First-principles data

r2SCAN+rVV10 gives Sn-doped SrTiO$_3$ perovskite (7 Sn replacing Ti per 8 f.u.) (one quasi-random cell, stress-free, space group P-1) (remark: not checked against measurements) an effective coordination number (ECN) of tin of 6, a largest deviation of Sn from its ideal lattice site of 0.00 angstrom, an average Ti–ligand bond length of 1.976 angstrom, a minimum first-shell bond length R$_{min}$ of Ti of 1.974 angstrom, an effective coordination number (ECN) of titanium of 6 and a largest deviation of Ti from its ideal lattice site of 0.00 angstrom.
B2GP-PLYP-D3(BJ)//ωB97X-D3(BJ) gives the gas-phase dissociation SiEtF2 → SiEtF + F (remark: not checked against measurements) a BDE at 0 K of 5.23 eV.
LAK on r2SCAN geometries predicts that an H atom (neighbours Zn at 1.79 Å (which has 4 O), In at 1.96 Å (5 O); nearest O at 2.33 and 2.41 Å) with the most spin in its sphere at interstitial H (charge 0; as H on metal; nearest metals Zn at 1.8 Å, In at 2.0 Å, In at 2.7 Å, Zn at 2.9 Å and Zn at 3.6 Å) in amorphous In-Ga-Zn oxide (In:Ga:Zn = 5:1:3) (remark: a learned potential made the glass; the structure isn't a minimum in HSE06; this form is never the stable one in HSE06) has a s-orbital spin population in the atom's PAW sphere of 0.184 electrons.
PBEsol + Boltzmann transport with a constant mean free path gives ZrBi$_2$ (Pnnm) (r2SCAN structure, axes c < a < b) (remark: not checked against measurements; without dispersion, so weakly bound layers or chains may lie too far apart) a three-axis-averaged transverse orbital Δρ/ρ(0) at Bℓ = 100 T nm (ℓ the mean free path) of 5.6 %, a three-axis-averaged transverse orbital Δρ/ρ(0) at Bℓ = 1000 T nm (ℓ the mean free path) of 120 %, a longitudinal orbital MR ratio [ρ(B) − ρ(0)]/ρ(0) at Bℓ = 100 T nm, three-axis mean of 2.0 % and a longitudinal orbital MR ratio [ρ(B) − ρ(0)]/ρ(0) at Bℓ = 1000 T nm, three-axis mean of 17 %.
transition-state theory on rev-vdW-DF2//r2SCAN+rVV10 predicts that the reaction O-H* + Ru(tmm)(CO)3 → O-Ru(CO)3(tmm·H)* (Ru(tmm)(CO)3 = tricarbonyl(trimethylenemethane)ruthenium) at a full inhibitor layer of butanal (bound by butanal + H* → C4H9O*; 3.0 per nm²) on hydroxylated ($\bar{1}$11) surface of monoclinic ZrO$_2$, with 4.5 bridging OH groups per nm² (1.33 nm² cell, gas at 10 Pa) (remark: not checked against measurements; from a constrained structure, not a true saddle; the true top may be higher; with estimated vibrations) has a log10 of the surface reaction rate constant relative to the adsorbed state, k in s⁻¹, T = 250 °C of -2.3.
transition-state theory on HSE06-D3(BJ)//r2SCAN+rVV10 predicts that the reaction O-H* + Hf(NMe2)4 → O-Hf(NMe2)3* + HNMe2 (Hf(NMe2)4 = tetrakis(dimethylamido)hafnium) at a full inhibitor layer of 1,2,4-triazole (bound by triazole + OH* → C2H2N3* + H2O; 4.2 per nm²), less one molecule per cell, on OH-terminated amorphous HfO$_2$ (6.7 OH nm⁻²) (1.19 nm² cell, gas at 10 Pa) (remark: not checked against measurements; from a constrained structure, not a true saddle; one patch of a glass that a learned potential made; the top may be a constrained point on the way into the layer; with estimated vibrations) has a log10(net TOF / s⁻¹) at 150 °C, without competing reactions of -2.2, a log10(net TOF / s⁻¹) at 250 °C, without competing reactions of -3.3 and a log10(net TOF / s⁻¹) at 350 °C, without competing reactions of -4.0.
RPBE gives YNi$_4$B (P6/mmm) (remark: not checked against measurements) a (ρ₀λ)_a, constant mean free path of 26.1 ×10⁻¹⁶ Ω m², a resistivity–mean free path product for transport along c, constant-λ approximation of 9.77 ×10⁻¹⁶ Ω m² and a direction-averaged ρ₀λ product (constant mean free path approximation) of 16.8 ×10⁻¹⁶ Ω m².
transition-state theory on optB88-vdW//r2SCAN+rVV10 gives (cyclopentadienyl)tris(dimethylamido)hafnium adsorbed on a full inhibitor layer of 2,2,6,6-tetramethyl-3,5-heptanedione (enol) (bound by Hthd → C11H19O2* + ½ H2; 1.3 per nm²), less one molecule per cell, on clean (110) surface of tungsten (1.48 nm² cell, gas at 10 Pa) (remark: not checked against measurements; with estimated vibrations) a log10 of the equilibrium fractional coverage by the intact molecule at 250 °C, ignoring reactions of 0.0.
ωB97M-V//PBE0-D3(BJ) predicts that the gas-phase reaction Al(C2H5)2Br → Al(C2H5)2 + Br (remark: not checked against measurements) has a heat of reaction, ΔH, at 298 K of 445.5 kJ/mol.
r2SCAN with HSE06 band edges predicts that Li$_{\mathrm{Si}}$ in β-trisilicon tetranitride (P6$_3$/m) (remark: a charge may not be stable; the carriers may be the host's own) has a highest stable charge q of 3 e.
r2SCAN+rVV10+SOC predicts that the Se interstitial embedded within the layer of free-standing single-layer Janus 2H-WSSe (remark: the same atoms are lower as another defect; such values missed their lab check) has a (+2/+1) defect level above the top of the valence band of -0.45 eV, a (+2/+1) defect level below the bottom of the conduction band of 2.03 eV, an ε(+2/+1) vs. vacuum of -5.88 eV, a (+1/0) defect level above the top of the valence band of 0.11 eV, a (+1/0) defect level below the bottom of the conduction band of 1.47 eV and an ε(+1/0) vs. vacuum of -5.32 eV.
LAK on r2SCAN geometries gives a Zn atom (bonded to 4 O; 1.84 Å from the defect) at an O vacancy (charge 0; the missing O was bonded to 2 In and 1 Zn; nearest metals In at 1.7 Å, Zn at 1.8 Å, In at 1.9 Å, In at 3.3 Å and Zn at 3.3 Å) in amorphous In-Ga-Zn-O (In:Ga:Zn = 3:1:1) (remark: such values missed their lab check; a learned potential made the glass; it may ionize in a larger cell; includes a lasting rearrangement of the glass) a zinc-67 quadrupolar coupling C_Q of 24.2 MHz.
rev-vdW-DF2//r2SCAN+rVV10 predicts that H$_2$O on the clean bixbyite Y$_2$O$_3$(111) surface (coverage 0.52 per nm², reacted: split into OH (on Y) and H (on O), 1 O-H bond opened) (remark: other products may be lower) has a reactive adsorption energy relative to the gas-phase molecule (negative = exothermic) of -2.24 eV.
RPBE gives an isolated N adatom on Ir(111) (remark: not checked against measurements) a ΔE$_{ads}$ from the free atom (negative = exothermic) of -4.882 eV.
HSE06 on r2SCAN geometries gives Si$_3$Ge (space group P-4m2) with 12.5% of the Ge atoms replaced by Al (1.5×10²¹ cm⁻³) (ordered alloy, periodic array of neutral dopants, at the undoped r2SCAN lattice, no spin-orbit coupling) (remark: not checked against measurements) a doping-induced valence band edge shift (aligned at the host cores) of 0.181 eV, a retained spectral weight at the valence band maximum (VBM) of 95 %, a projection of the VBM state onto Al of 4.2 %, a CBM energy of the doped crystal relative to the pristine CBM, after alignment at the host cores of 0.105 eV, a Bloch spectral weight of the CB edge of 90 % and an Al character at the bottom of the conduction band of 2.4 %.
DFT-PBEsol gives gallium mononitride (P6$_3$mc) (wurtzite structure, in tension along [2-1-10], other stresses relaxed) a true axial stress σ$_t$ under 26.2% tensile strain of 36.2 GPa, a true axial stress σ$_t$ under 26.9% tensile strain of 35.8 GPa and a true axial stress σ$_t$ under 27.5% tensile strain of 35.0 GPa.